First-principles data

ordered AlP0.25Sb0.75 (R3m) by PET-OMat-S (machine-learned potential) → lattice thermal conductivity (κxx + κyy + κzz)/3 at 300 K 18.05 W/(m K), lattice thermal conductivity perpendicular to the c axis at 300 K 20.22 W/(m K), isotopically pure lattice thermal conductivity κ_pure at 300 K, averaged over x, y and z 18.29 W/(m K)